Simulation summary

Q: What does DFT (r2SCAN) give for the Au₂Ga₃Al (111) surface in Pn3̄m?
A: The workfunction is 4.4 eV.

Task: estimate the DFT (r2SCAN) result for the (111) surface of WMo2B2 in Cmmm.
Answer: workfunction 4.9 eV

Task: estimate the DFT (r2SCAN) result for the Hf₃Ta₂InGaSi (100) surface in P2₁/m.
Answer: workfunction 4.8 eV

Q: What does r2SCAN+rVV10 give for the K₅Ti₆Te₁₂ (101) surface in C2/m?
A: The workfunction is 3.8 eV.